Crystal & Case & Theory & Remark & Impurity segregation energy with respect to the substitutional position in bulk Ir (negative = attractive) [eV] \\
\hline
aluminum at the Σ9 (221)[11̄0] symmetric tilt grain boundary in fcc iridium & substituting for Ir 2.4 Å from the boundary plane, one solute atom per 0.89 nm² & r²SCAN & this method missed its lab check & 0.08 \\